Computed values

## Sc4SbTe2Se (space group P2/m)
DFT-r2SCAN results
enthalpy of formation: -1.38 eV per atom

## Zr5TaRh6 (space group C2/m)
DFT-r2SCAN results
enthalpy of formation: -0.82 eV per atom

## Sc4CoPt2Zn (space group R-3m)
DFT-r2SCAN results
enthalpy of formation: -0.87 eV per atom

## SrIr2SnSb (space group P4/nmm)
DFT-r2SCAN results
enthalpy of formation: -0.57 eV per atom

## Ba3MnRu2O9 (space group P-3m1)
r2SCAN+U results
enthalpy of formation: -2.29 eV per atom

## CaEu2Al2Ge4 (space group C2/m)
DFT-r2SCAN results
enthalpy of formation: -0.62 eV per atom

## lithium yttrium iodide (space group C2)
r2SCAN+rVV10 results
enthalpy of formation: -1.47 eV per atom

## Re6CoPd (space group P-6m2)
DFT-r2SCAN results
enthalpy of formation: -0.02 eV per atom